First-principles data

Within r2SCAN meta-GGA, BaSn3O4 (R3m) is found to have a density of 5.63 g/cm³, an E_compound − E_competing phases of 185 meV per atom and an E_coh per atom of 4.57 eV atom⁻¹. Within r2SCAN+rVV10, AuSb (Fm-3m) is found to have a density of 11.62 g/cm³, an E_compound − E_competing phases of 32 meV per atom, an E_coh per atom of 3.31 eV atom⁻¹ and a density of states at the Fermi energy of 0.46 per eV per atom. Within r2SCAN meta-GGA, Ca3LaNi2 (C2/m) is found to have a density of 3.58 g/cm³, an E_compound − E_competing phases of 25 meV per atom, an E_coh per atom of 3.36 eV atom⁻¹ and a density of states at the Fermi energy of 0.82 per eV per atom. Within DFT (PBEsol), Tb2GeSi (Amm2) is found to have a density of 8.01 g/cm³, an E_compound − E_competing phases of 7 meV per atom and a density of states at the Fermi energy of 0.51 per eV per atom. Gd2Ti2O7 (Fd-3m) was studied in r2SCAN meta-GGA, where its density equals 6.58 g/cm³, its E_compound − E_competing phases equals -7 meV per atom and its E_coh per atom equals 6.97 eV atom⁻¹. When Gd2Ti2O7 (Fd-3m) is measured, the density is 6660 kg/m³. CaAgSb (Pnma) was studied in r2SCAN meta-GGA, where its density equals 5.98 g/cm³, its E_compound − E_competing phases equals 7 meV per atom and its E_coh per atom equals 3.30 eV atom⁻¹. BeGeSbP (Cc) was studied in r2SCAN meta-GGA, where its density equals 4.62 g/cm³, its E_compound − E_competing phases equals 57 meV per atom and its E_coh per atom equals 3.53 eV atom⁻¹. Ta2Rh3Ge (P6_3/mmc) was studied in r2SCAN meta-GGA, where its density equals 13.55 g/cm³, its E_compound − E_competing phases equals 181 meV per atom, its E_coh per atom equals 6.46 eV atom⁻¹ and its density of states at the Fermi energy equals 0.60 per eV per atom. Within r2SCAN meta-GGA, CuGaAl4Se8 (P-42m) is found to have a density of 4.34 g/cm³, an E_compound − E_competing phases of 9 meV per atom and an E_coh per atom of 3.83 eV atom⁻¹. Ba2FeO4 (P2_1/c) was studied in r2SCAN meta-GGA, where its density equals 5.54 g/cm³, its E_compound − E_competing phases equals 11 meV per atom and its E_coh per atom equals 5.30 eV atom⁻¹. Nb5AlSn2 (I4/mcm) was studied in r2SCAN meta-GGA, where its density equals 8.19 g/cm³, its E_compound − E_competing phases equals -29 meV per atom, its E_coh per atom equals 5.57 eV atom⁻¹ and its density of states at the Fermi energy equals 0.57 per eV per atom. Y2CuGe3 (P6/mmm) was studied in r2SCAN+rVV10, where its density equals 6.45 g/cm³, its E_compound − E_competing phases equals 33 meV per atom, its E_coh per atom equals 4.91 eV atom⁻¹ and its density of states at the Fermi energy equals 0.35 per eV per atom. Within r2SCAN meta-GGA, Zr3InC4 (Pm-3m) is found to have a density of 6.83 g/cm³, an E_compound − E_competing phases of 462 meV per atom, an E_coh per atom of 6.53 eV atom⁻¹ and a density of states at the Fermi energy of 0.24 per eV per atom. La4SbTe2 (I-42d) was studied in r2SCAN+rVV10, where its density equals 6.96 g/cm³, its E_compound − E_competing phases equals 29 meV per atom, its E_coh per atom equals 5.02 eV atom⁻¹ and its density of states at the Fermi energy equals 0.58 per eV per atom. Within r2SCAN meta-GGA, Ca2ScPt7As3 (I-4m2) is found to have a density of 11.99 g/cm³, an E_compound − E_competing phases of -16 meV per atom, an E_coh per atom of 5.36 eV atom⁻¹ and a density of states at the Fermi energy of 0.30 per eV per atom. K2PtS2 (Immm) was studied in r2SCAN+rVV10, where its density equals 4.74 g/cm³, its E_compound − E_competing phases equals -120 meV per atom and its E_coh per atom equals 3.94 eV atom⁻¹. TmIn(BO3)2 (R-3) was studied in HSE06 hybrid DFT, where its density equals 6.10 g/cm³ and its E_compound − E_competing phases equals 16 meV per atom. Y2Ni2Sn (Immm) was studied in DFT (PBEsol), where its density equals 7.13 g/cm³, its E_compound − E_competing phases equals 9 meV per atom and its density of states at the Fermi energy equals 0.72 per eV per atom. K5Bi2Sb2 (C2/m) was studied in r2SCAN meta-GGA, where its density equals 3.83 g/cm³, its E_compound − E_competing phases equals 3 meV per atom, its E_coh per atom equals 2.08 eV atom⁻¹ and its density of states at the Fermi energy equals 0.22 per eV per atom. Within r2SCAN meta-GGA, SrTi(BO3)2 (R-3) is found to have a density of 3.73 g/cm³, an E_compound − E_competing phases of 8 meV per atom and an E_coh per atom of 6.64 eV atom⁻¹. Li3CrV4O8 (C2/m) was studied in r2SCAN+U, where its density equals 4.63 g/cm³ and its E_compound − E_competing phases equals 15 meV per atom. K2Zn3SnP4 (C222) was studied in r2SCAN+rVV10, where its density equals 3.79 g/cm³, its E_compound − E_competing phases equals 74 meV per atom and its E_coh per atom equals 2.84 eV atom⁻¹. Within r2SCAN meta-GGA, Ga2AlAsSe3 (Cm) is found to have a density of 4.62 g/cm³, an E_compound − E_competing phases of 26 meV per atom and an E_coh per atom of 3.53 eV atom⁻¹. Within r2SCAN meta-GGA, Yb2V2O7 pyrochlore is found to have a density of 7.60 g/cm³, an E_compound − E_competing phases of 36 meV per atom and an E_coh per atom of 6.09 eV atom⁻¹. Y2Cu2Hg (Cmmm) was studied in r2SCAN meta-GGA, where its density equals 8.04 g/cm³, its E_compound − E_competing phases equals -7 meV per atom, its E_coh per atom equals 3.69 eV atom⁻¹ and its density of states at the Fermi energy equals 0.59 per eV per atom. orthorhombic distrontium germanide was studied in r2SCAN meta-GGA, where its density equals 4.08 g/cm³, its E_compound − E_competing phases equals -59 meV per atom and its E_coh per atom equals 3.14 eV atom⁻¹. Within r2SCAN+rVV10, InSbTe3 (Cmc2_1) is found to have a density of 5.84 g/cm³, an E_compound − E_competing phases of 24 meV per atom and an E_coh per atom of 2.82 eV atom⁻¹. PrRhIn4 (Cmcm) was studied in r2SCAN+rVV10, where its density equals 8.46 g/cm³, its E_compound − E_competing phases equals 4 meV per atom and its density of states at the Fermi energy equals 0.31 per eV per atom. Within r2SCAN meta-GGA, Pr2Si (Pnma) is found to have a density of 5.87 g/cm³, an E_compound − E_competing phases of 20 meV per atom and a density of states at the Fermi energy of 0.40 per eV per atom. LaNi2Al3 (P6/mmm) was studied in r2SCAN meta-GGA, where its density equals 5.56 g/cm³, its E_compound − E_competing phases equals 62 meV per atom, its E_coh per atom equals 4.59 eV atom⁻¹ and its density of states at the Fermi energy equals 0.60 per eV per atom. Within HSE06 hybrid DFT, Er2InH2 (I4/mmm) is found to have a density of 8.95 g/cm³ and an E_compound − E_competing phases of -41 meV per atom. Within r2SCAN meta-GGA, In2Ga4O9 (P-3c1) is found to have a density of 6.77 g/cm³, an E_compound − E_competing phases of 49 meV per atom and an E_coh per atom of 4.71 eV atom⁻¹.